[RPBE//r²SCAN+rVV10] clean monoclinic ZrO2(-111) surface, etch step *OH + *OH → *O + H2O(g) (H2O forming from OH and a neighbouring OH; once the site has reacted with 2 HF), 1.33 nm² supercell (remark: not checked against measurements; the initial surface may have a lower form): ΔE_rxn (to separated products) = 1.83 eV, ΔE_rxn before desorption of the products = 0.91 eV
[HSE06 hybrid DFT] stibnite antimony trisulfide [Pnma], Ru at an interstitial site (Ru_i), Δμi = 0 for all elements, relative to the elemental phases (remark: a lower state may be missing; a hybrid suits this metal reservoir poorly; not checked against measurements): formation energy ΔEf with the Fermi level at the center of the bandgap = 0.29 eV, most stable charge state with the Fermi level at midgap = 2 e, formation energy at the VBM for charge state +3 = -2.02 eV, formation energy at the VBM for charge state +2 = -1.54 eV, formation energy at the VBM for charge state -2 = 3.45 eV, formation energy at the VBM for charge state -4 = 6.25 eV